Computed values

a CuInP2S6-type monolayer of CuScP2Se6, relaxed from a polar start, dipole pointing up | HSE06 on r²SCAN+rVV10 geometries (remark: not checked against measurements; another form is lower than the polar one) | vertical 2D polarization (up is positive) 4.48 pC/m | voltage of the top-side vacuum with respect to the bottom-side vacuum 0.506 V